First-principles data

DFT (r2SCAN) predicts that Ba2AlF7 (C2/c) has a pressure coefficient of the band gap dE_g/dP of 103 meV/GPa, a calculated slope of Eg versus the natural logarithm of volume of -5.54 eV, a calculated hydrostatic deformation potential of the lowest direct gap (dE/d ln V) of -5.54 eV and a K of 53.7 GPa.

hybrid DFT (HSE06) gives tetragonal AsPRu2Sr (I4mm, no. 107) a calculated energy band gap of 0.0 eV.

DFT (r2SCAN) gives hexagonal BiC2GeHf4 (P-6m2, no. 187) an imaginary part of the dielectric constant due to interband transitions at 3 eV of 11 and an imaginary part of the dielectric constant due to interband transitions at 5 eV of 11.

DFT (r2SCAN) predicts that tetragonal CaMg8Ni4 (I4/mmm, no. 139) has a hyperbolic bandwidth of 0.00 eV and a mean interband ε″ (800–2500 nm) of 33.

DFT (r2SCAN) gives tetragonal GaSnZr4 (P4/mcc, no. 124) a reflectance at a wavelength of 450 nm of 46 %, a reflectance at a wavelength of 550 nm of 49 %, a reflectance at a wavelength of 633 nm of 49 % and a reflectance at a wavelength of 650 nm of 49 %.

DFT (r2SCAN) predicts that orthorhombic LaSe3Ti (Pnma, no. 62) has an electron effective mass of 2.80 m₀.

DFT (r2SCAN) predicts that tetragonal Mn2Si2Y (I4/mmm, no. 139) has a ΔEf of -0.6 eV/atom.

DFT (r2SCAN) gives VIr (Cmmm) a ⟨V_Bader⟩(V) of 9.0 Å^3 and a ⟨V_Bader⟩(Ir) of 18.4 Å^3.

DFT (r2SCAN) gives ZrVGe (I4/mmm) a product of resistivity and electron mean free path along the least favourable axis of 103 ×10⁻¹⁶ Ω m².

hybrid DFT (HSE06) gives TlNbF6 (Fm-3m) a calculated minimum direct energy gap of 5.39 eV, a calculated band gap in the presence of spin-orbit coupling of 5.35 eV and a calculated minimum direct band gap with spin-orbit coupling of 5.35 eV.

DFT (r2SCAN) predicts that monoclinic P4Ti (C2/c, no. 15) has a magnetic moment of 0.0 μ_B/atom.

DFT (r2SCAN) gives tetragonal CuNi2Sc (P4/mmm, no. 123) a bare conduction-electron plasma energy Ep of 2.80 eV, a lowest plasmon frequency of 14.12 eV, a LSPR quality factor −ε′/ε″ (λ = 633 nm) of 0.09, a solar absorptance at zero transmittance of 38 %, a visible light transmittance of a 10 nm film of 14 % and a hyperbolic bandwidth of 0.00 eV.